First-principles data

1. amorphous In-Zn oxide (In:Zn = 1:3), O atom (bonded to 2 In and 2 Zn; 3.97 Å from the defect) at interstitial H (charge -1; as H on metal; nearest metals Zn at 1.8 Å, Zn at 1.9 Å, In at 2.1 Å, Zn at 2.9 Å and Zn at 3.0 Å): HSE06 on r²SCAN geometries (remark: such values missed their lab check; a learned potential made the glass; usually not the lowest form at this charge; the sign means little, as η is near 1) ¹⁷O quadrupole coupling constant (C_Q) 3.17 MHz
2. Ga-on-Hf substitutional defect near the amorphous HfO2/amorphous InGaZn4O7 heterointerface, interface 1, depth 3.8 Å into a-HfO2, 7 oxygen neighbors: r2SCAN (remark: one site in one model; includes a wider rearrangement of the stack; its depth differs with its charge; the same calculation in HSE06 missed its lab check) thermodynamic transition level ε(+1/-1) relative to the valence band maximum of amorphous InGaZn4O7 0.65 eV
3. short-circuited TiN(111)/Al0.67Sc0.33N(0001)/TiN(111) capacitor with a wurtzite film and Ti-terminated electrodes, 8 cation planes thick, ordered alloy with zigzag chains of the rarer cation, rock-salt TiN strained to fit the film, abrupt single-domain model, with 1/3 N removed for each outermost cation at its top interface, at the top electrode: r²SCAN+rVV10 (remark: this method missed its lab check; the electrode is strained by up to 5.6%; includes any change in the interface's bonding) change in electron barrier height on polarisation reversal (pointing away from the electrode minus towards it) -0.17 eV, electron barrier change ΔΦ_n upon switching, scaled to the thick-film limit (polarization away from the electrode minus toward it) -0.16 eV, λ_eff -0.007 Å
4. Ca-substituted perovskite BaTiO3 (5 Ca on Ba sites per 8 formula units), one quasi-random cell, stress-free, space group Pmm2: PBEsol (remark: not checked against measurements) calculated electronic band gap 2.0 eV
5. gaseous SeS, name: selenium monosulfide: PBE0-D3(BJ)//ωB97X-D3(BJ) (remark: the singlet is spin-contaminated, so the true gap is probably about twice this) singlet–triplet electronic energy gap (E_S − E_T) 0.23 eV
6. Ga1 In1 O4 Zn1 (space group R3m), Al incorporated on the Zn sublattice: r²SCAN with HSE06 band edges + a hydrogenic model with r²SCAN's band mass (remark: the host's gap may be too narrow; this method missed its lab check) (0/+1) defect level above the top of the valence band 3.00 eV, (0/+1) defect level below the bottom of the conduction band 0.03 eV
7. LuRhGe (space group Pnma), r2SCAN structure, axes b < a < c: LAK + Boltzmann transport with a constant mean free path (remark: the same calculation in r2SCAN missed its lab check) normal Hall coefficient at 295 K (low field along a, negative for n-type conduction) 3.46 ×10⁻¹⁰ m³/C, weak-field ordinary Hall coefficient at 295 K with the magnetic field along the b axis 2.15 ×10⁻¹⁰ m³/C, low-field ordinary Hall coefficient R_H at 295 K for B ∥ c -5.41 ×10⁻¹⁰ m³/C, orientationally averaged weak-field ordinary Hall coefficient at 295 K 0.069 ×10⁻¹⁰ m³/C
8. adsorbed CH3CH2CH3 on the Mo–Si-terminated t-MoSi2(110) surface (t = tetragonal): detailed balance with unit sticking on optB88-vdW//rev-vdW-DF2 (remark: the same calculation in rev-vdW-DF2 missed its lab check on binding energies) log10 of the thermal desorption rate constant k_des in s⁻¹ at 200 °C 9.9, log10 of the thermal desorption rate constant k_des in s⁻¹ at 300 °C 10.7, log10 of the thermal desorption rate constant k_des in s⁻¹ at 400 °C 11.3
9. RuOBr2 + O⁺ + 2e⁻ channel in the electron ionization of gas-phase RuO2Br2: B2GP-PLYP-D3(BJ)//ωB97X-D3(BJ) (remark: not checked against measurements; a ground state's spin is unsure) thermodynamic threshold (T = 0 K) 17.95 eV
10. single H substituting for one O in amorphous In–Zn oxide of composition In:Zn = 5:1, per-site values, averaged: HSE06 (relaxed in HSE06) (remark: a learned potential made the glass; not checked against measurements; in r2SCAN it would probably ionise first at some sites) minimum barrier for a single hop converting M–H to hydroxyl, q = +1 1.15 eV
11. Mg-doped rutile TiO2 with 1 Mg replacing Ti and 1 O vacancy per 8 formula units, pseudomorphic (110) film on SnO2, lowest-energy arrangement identified, space group P1, parent rutile axes, a ≤ b: PBEsol (remark: not checked against measurements; for one orientation of the dopants; undoped rutile TiO2 comes out much too soft; includes local shifts around the defects) avg. Ti polar shift ∥ a 0.059 Å, site-averaged Ti polar displacement δ_b 0.047 Å, average Ti polar off-centering along c 0.048 Å
12. gaseous Al(iBu)Cl2, name: dichloro(isobutyl)aluminium: binary-encounter-Bethe (BEB) theory on Hartree-Fock orbitals with an ωB97M-V threshold (remark: not checked against measurements) peak total electron-impact ionisation cross-section 19.0 Å², energy of the electron-impact ionisation cross-section maximum 72 eV
13. amorphous In-Ga-Zn oxide (In:Ga:Zn = 3:1:1), In atom (bonded to 6 O at 2.08 to 2.53 Å), defect-free, quenched sample 4: HSE06 on r²SCAN geometries (remark: such values missed their lab check, which had only other elements; a learned potential made the glass) ¹¹⁵In NMR quadrupolar coupling parameter C_Q -284 MHz
14. a-InGaZnO (In:Ga:Zn = 3:1:2), Ga atom (with a share of the trapped electrons; neighbours O at 1.82, 1.94 and 1.96 Å; nearest metal Zn at 2.42 Å; 1.76 Å from the defect) at an O vacancy (charge 0; the missing O was bonded to 1 In, 1 Ga and 2 Zn; nearest metals Ga at 1.8 Å, Zn at 1.9 Å, Zn at 2.4 Å, In at 2.5 Å and In at 3.4 Å): HSE06 ΔSCF on r²SCAN geometries (remark: not checked against measurements; a learned potential made the glass) Ga 2p BE shift vs. mean Ga BE of the defect-free film -0.63 eV
15. CO2/Rh(211): rev-vdW-DF2 smallest bond length between O of the adsorbate and Rh of the surface 2.10 Å, smallest bond length between C of the adsorbate and Rh of the surface 2.17 Å, d_max(O-C) within the adsorbate 1.35 Å
16. a-InGaZnO (In:Ga:Zn = 2:1:2), O atom (neighbours Ga at 1.83 Å (which has 5 O), Zn at 1.88 Å (4 O), In at 2.12 Å (6 O); 2.44 Å from the defect) at interstitial H (charge 0; as H on metal; nearest metals Zn at 1.7 Å, Zn at 2.0 Å, In at 3.1 Å, Ga at 3.1 Å and Zn at 3.3 Å): r2SCAN (remark: a learned potential made the glass; the structure isn't a minimum in HSE06; this form is never the stable one in HSE06) local s spin magnetization inside the PAW sphere 0.005 electrons, spin-up minus spin-down p occupancy of the atom's PAW sphere 0.147 electrons
17. wurtzite GaN (space group P63mc), Ni on Ga's site, charge -1, spin 1, about C1 symmetry, nucleus: Ga with 4 N at 1.90 to 1.96 Å, 3.17 Å from the atom with the most spin: HSE06 (remark: the isotropic part lacks core polarization) principal value of A(⁶⁹Ga) closest to zero 10.9 MHz, ⁶⁹Ga A-tensor eigenvalue of intermediate magnitude 11.1 MHz, ⁶⁹Ga A-tensor eigenvalue of largest magnitude 13.9 MHz
18. hexagonal La2O3 (space group P-3m1), interstitial F, at the energy minimum of the migration path: HSE06 (remark: not checked against measurements) ΔV_rel (q = -1, E_F = E_V) 5.1 Å^3, ΔV_rel (q = -1, E_F = E_C) 4.3 Å^3
19. Mg-doped wurtzite ZnO with Mg on 66.7% of cation sites, (0001) film, -1% biaxial strain, one Mg32Zn16O48 SQS: r²SCAN+rVV10 (remark: not checked against measurements) open-circuit longitudinal sound velocity along the c axis 7.64 km/s
20. the gas-phase ion-pair formation e⁻ + SeHBr → SeBr⁺ + H⁻ + e⁻: PBE0-D3(BJ)//ωB97X-D3(BJ) (remark: not checked against measurements) thermodynamic threshold (T = 0 K) 11.36 eV
21. gaseous Y(SH), name: (sulfanyl)yttrium: B2GP-PLYP-D3(BJ)//ωB97X-D3(BJ) (remark: not checked against measurements; spin-contaminated) EA_adiab 0.41 eV, anion vertical detachment energy 0.43 eV
22. (101) face of alpha-cristobalite SiO2 carrying 4.9 hydroxyls per square nanometre as single silanols, N atom (in C6H17HfN2Se; bonded to 2 C and Hf; one of 2 alike) of the adsorbed product of the step O-Hf(NEtMe)3* + H2Se → O-Hf(NEtMe)2(SeH)* + HNEtMe (earlier: Hf(NEtMe)4 binds at O-H and loses NEtMe as HNEtMe), surface concentration Γ = 0.61 nm⁻²: HSE06 ΔSCF on r²SCAN+rVV10 geometries (remark: not checked against measurements; the product may have lower forms) N 1s core-electron binding energy (CEBE) relative to that of N with 2 C and one Hf as bonded neighbors in the free TEMAH molecule -0.03 eV
23. isolated neutral Zn–Re diatomic system, lowest electronic state found, relative to the separated-atom limit: scalar-relativistic MP2 (remark: not checked against measurements; lacks spin-orbit coupling, which matters here) interaction potential at an internuclear distance of 2 Å 2.778 eV, interaction potential at an internuclear distance of 2.2 Å 1.393 eV, interaction potential at an internuclear distance of 2.4 Å 0.688 eV, interaction potential at an internuclear distance of 2.6 Å 0.292 eV
24. Ca-doped wurtzite ZnO with Ca on 8.33% of cation sites, (0001) film, -2% biaxial strain, one Zn44Ca4O48 SQS: PBEsol (remark: not checked against measurements) open-circuit longitudinal sound velocity along the c axis 6.56 km/s